{"formula": "GdRbS2", "sg": "R-3m", "xc": "PBEsol+U+SOC", "largest spin moment on one atom [μB]": 6.828, "largest orbital moment on one atom, in size [μB]": 0.007}
{"formula": "cesium nickel fluoride Cs₂NiF₅", "sg": "P4/mmm", "xc": "PBEsol+SOC", "largest spin moment on one atom [μB]": 0.583, "largest orbital moment on one atom, in size [μB]": 0.010}
{"formula": "MnTe", "sg": "Cmc21", "xc": "HSE06 hybrid DFT", "largest spin moment on one atom [μB]": 4.407, "experimental value": "MnTe (NiAs type, P63/mmc): ordered moment 5 μB (for Mn)"}
{"formula": "thallium nickel bromide Tl₂NiBr₅", "sg": "I4mm", "xc": "PBE0", "largest spin moment on one atom [μB]": 1.048}